[r2SCAN+SOC] B2 RhFe: calculated band gap = 0.00 eV